First-principles data

Crystal  Symmetry  Case  Method  Remark  Highest optical phonon frequency at Γ [1/cm]
C3H6N2S  #14  -  HSE06+D3(BJ)  doubtful: the cells may differ in a second way, such as a distortion that only some of them made, so their differences needn't come from the stated change; without LO-TO splitting  3608
Ni8RhV2  #12  -  MACE-MPA-0 (machine-learned potential)  without LO-TO splitting  241
NiCs2IClBr2  #6  -  PET-OMat-S (machine-learned potential)  without LO-TO splitting  315
HfAg2S2Se  #12  -  PET-OMAD-S (machine-learned potential)  without LO-TO splitting  334
PdBaP  #194  -  GGA-PBEsol  without LO-TO splitting  284
C2H4N2S2  #14  at 2 GPa  rVV10  without LO-TO splitting  3067
Ta4VC4  I4/m  -  MACE-MPA-0 (machine-learned potential)  without LO-TO splitting  693
Ag2SnSTe2  P3m1  -  HSE  without LO-TO splitting  211
RhRuTi4  #123  -  SevenNet-0 (machine-learned potential)  without LO-TO splitting  245
NiRh4Sr2Sb3  #115  -  MACE-MPA-0 (machine-learned potential)  without LO-TO splitting  199
Ir2NbGe2  I4/mmm  -  HSE  without LO-TO splitting  370
Ba2Zr2S5  P4/mmm  -  SevenNet-0 (machine-learned potential)  without LO-TO splitting  375